Fe3Pt (space group R-3m), substitutional Pd on the Pt site (Pd_Pt), on 1 of 8 sublattice sites | DFT-PBEsol | substitutional energy: 0.4 eV
Al7P4As3 (space group C2), substitutional Sn on the P site (Sn_P) (site 2 of 2), on 1 of 8 sublattice sites | DFT (LDA) (remark: doubtful: it includes the strain energy of another functional's geometry) | substitutional energy: 2.7 eV
Ca2LaAl9 (space group R-3m), substitutional Hf on the Ca site (Hf_Ca), on 1 of 8 sublattice sites | SevenNet-0 (machine-learned potential) | substitutional energy: 0.3 eV
TiTa2C2 (space group C2/c), substitutional B on the C site (B_C), on 1 of 12 sublattice sites | BEEF-vdW (remark: doubtful: it includes the strain energy of another functional's geometry) | substitutional energy: 0.7 eV
MnSe (space group Pmm2), Ga substituting for Mn (7-fold site), 1 in 12 | hybrid DFT (HSE06) (remark: doubtful: it includes the strain energy of another functional's geometry) | substitutional energy: 2.4 eV
Ni7GaAs2 (space group I4/mmm), substitutional P on the As site (P_As), on 1 of 10 sublattice sites | DFT-PBEsol | substitutional energy: -1.1 eV
MoOCl4 (space group I4), P substituting for O, 1 in 4 | r2SCAN+rVV10 | substitutional energy: 5.0 eV
Ba3MgAg2 (space group P4/mmm), substitutional Au on the Ag site (Au_Ag), on 1 of 8 sublattice sites | DFT-PBEsol | substitutional energy: -0.9 eV
Ti4Cu3Al (space group P4mm), substitutional Nb on the Ti site (Nb_Ti) (site 2 of 4), on 1 of 16 sublattice sites | DFT (r2SCAN) | substitutional energy: 0.4 eV
W3Se2Te4 (space group P3m1), substitutional Sb on the Se site (Sb_Se) (site 2 of 2), on 1 of 8 sublattice sites | DFT (r2SCAN) (remark: doubtful: it includes the strain energy of another functional's geometry) | substitutional energy: 1.9 eV
SnGeS2Se2 (space group P2_1/m), substitutional In on the Sn site (In_Sn), on 1 of 4 sublattice sites | MACE-MPA-0 (machine-learned potential) (remark: doubtful: it includes the strain energy of another functional's geometry) | substitutional energy: 0.2 eV
AgCuAu2Sn2 (space group C2/m), substitutional In on the Ag site (In_Ag), on 1 of 6 sublattice sites | DFT (r2SCAN) | substitutional energy: 0.1 eV